Simulation summary

formula	space group	functional	result
MoO<sub>6</sub>Sr<sub>2</sub>W	P-1	hybrid DFT (HSE06)	energy of formation -2.3 eV/atom
NbGa	Cmcm	DFT (r2SCAN)	density 8.196 g/cm³; mean distance to the nearest neighbour 2.540 Å; lattice constant a 3.541 Å; lattice constant b 9.929 Å; lattice constant c 3.748 Å; mean distance from the Ga site to its 2 nearest neighbours 2.443 Å